| Compound | Symmetry | System | Theory | Remark | Electron affinity χ [eV] |
|---|---|---|---|---|---|
| Cu2CdSiS4(100) slab | I-42m, No. 121 | 13.5 Å thick | SCAN+rVV10 | - | 5.05 |
| Ga6Te4SeS | Cm, No. 8 | two-dimensional structure, 1L | rev-vdW-DF2 | doubtful | 3.76 |
| SiAsS | - | two-dimensional structure | hybrid DFT (HSE06) | - | 3.54 |
| In2ZrSe3 | P21/m, No. 11 | two-dimensional structure, 2L | DFT (LDA) | - | 4.19 |